When low-temperature monoclinic barium bismuthate (space group P21/c) is calculated with r2SCAN + SOC, the spin splitting of the valence band is 0.00 meV, the valence-band spin-splitting coefficient α is 0.00 eV Å, the SOC-induced conduction-band spin splitting is 0.00 meV and the spin-splitting coefficient α for conduction electrons is 0.00 eV Å. When Ca2MgMoO6 (space group P21/c) is calculated with r2SCAN + SOC, the spin splitting of the valence band is 0.00 meV, the valence-band spin-splitting coefficient α is 0.00 eV Å, the SOC-induced conduction-band spin splitting is 0.00 meV and the spin-splitting coefficient α for conduction electrons is 0.00 eV Å. We ran r2SCAN + SOC on CaBPO5 (space group P3121) and found that its spin splitting of the valence band is 0.00 meV and its SOC-induced conduction-band spin splitting is 0.00 meV. When Na2W2O7 (space group Cmc21) is calculated with r2SCAN + SOC, the spin splitting of the valence band is 0.00 meV, the SOC-induced conduction-band spin splitting is 57 meV and the spin-splitting coefficient α for conduction electrons is 0.42 eV Å. We ran r2SCAN + SOC on C4H10CaN2O10 (space group C2/c) and found that its spin splitting of the valence band is 0.00 meV, its valence-band spin-splitting coefficient α is 0.00 eV Å, its SOC-induced conduction-band spin splitting is 0.00 meV and its spin-splitting coefficient α for conduction electrons is 0.00 eV Å. We ran r2SCAN + SOC on calcium indium telluride (CaIn2Te4) (space group I4/m) and found that its spin splitting of the valence band is 0.00 meV, its valence-band spin-splitting coefficient α is 0.00 eV Å, its SOC-induced conduction-band spin splitting is 0.00 meV and its spin-splitting coefficient α for conduction electrons is 0.00 eV Å. When Ca5ZnO6 (space group C2/m) is calculated with r2SCAN + SOC, the spin splitting of the valence band is 0.00 meV, the valence-band spin-splitting coefficient α is 0.00 eV Å, the SOC-induced conduction-band spin splitting is 0.00 meV and the spin-splitting coefficient α for conduction electrons is 0.00 eV Å. We ran r2SCAN + SOC on AgPS3 (space group C2/m) and found that its spin splitting of the valence band is 0.00 meV, its valence-band spin-splitting coefficient α is 0.00 eV Å, its SOC-induced conduction-band spin splitting is 0.00 meV and its spin-splitting coefficient α for conduction electrons is 0.00 eV Å. We ran r2SCAN + SOC on GeS (germanium monosulfide) (space group R3m) and found that its spin splitting of the valence band is 40 meV, its SOC-induced conduction-band spin splitting is 16 meV and its spin-splitting coefficient α for conduction electrons is 0.45 eV Å. We ran r2SCAN + SOC on bismuth scandium oxide (BiScO4) (space group P2/c) and found that its spin splitting of the valence band is 0.00 meV, its valence-band spin-splitting coefficient α is 0.00 eV Å, its SOC-induced conduction-band spin splitting is 0.00 meV and its spin-splitting coefficient α for conduction electrons is 0.00 eV Å. When silver cadmium rhodium fluoride (AgCdRhF6) (space group P42nm) is calculated with r2SCAN + SOC, the spin splitting of the valence band is 22 meV and the SOC-induced conduction-band spin splitting is 0.00 meV. We ran r2SCAN + SOC on potassium titanium niobium oxide (K3Ti2NbO8) (space group P-3m1) and found that its spin splitting of the valence band is 0.00 meV, its valence-band spin-splitting coefficient α is 0.00 eV Å, its SOC-induced conduction-band spin splitting is 0.00 meV and its spin-splitting coefficient α for conduction electrons is 0.00 eV Å. When rubidium calcium scandium chloride (RbCaScCl6) (space group P-31c) is calculated with r2SCAN + SOC, the spin splitting of the valence band is 0.00 meV, the valence-band spin-splitting coefficient α is 0.00 eV Å, the SOC-induced conduction-band spin splitting is 0.00 meV and the spin-splitting coefficient α for conduction electrons is 0.00 eV Å. When Li4Sr3As2P2 (space group Immm) is calculated with r2SCAN + SOC, the spin splitting of the valence band is 0.00 meV, the valence-band spin-splitting coefficient α is 0.00 eV Å, the SOC-induced conduction-band spin splitting is 0.00 meV and the spin-splitting coefficient α for conduction electrons is 0.00 eV Å. When lanthanum cobalt gallium oxide (La2CoGaO6) (space group R-3) is calculated with r2SCAN + SOC, the spin splitting of the valence band is 0.00 meV, the valence-band spin-splitting coefficient α is 0.00 eV Å, the SOC-induced conduction-band spin splitting is 0.00 meV and the spin-splitting coefficient α for conduction electrons is 0.00 eV Å. We ran r2SCAN + SOC on TlBe2(BO3)F2 (space group R32) and found that its spin splitting of the valence band is 2 meV and its SOC-induced conduction-band spin splitting is 0.00 meV.